At the r2SCAN level, CaMg$_2$Al$_2$N$_4$ in No. 8 (at 300 K) shows a lattice thermal conductivity (a) of 10 W/(m K), a lattice thermal conductivity (b) of 18 W/(m K) and a lattice thermal conductivity (c) of 10 W/(m K).
At the r2SCAN level, β-Ca$_2$SiO$_4$ (at 600 K) shows a lattice thermal conductivity (a) of 1.8 W/(m K), a lattice thermal conductivity (b) of 2.2 W/(m K) and a lattice thermal conductivity (c) of 1.7 W/(m K).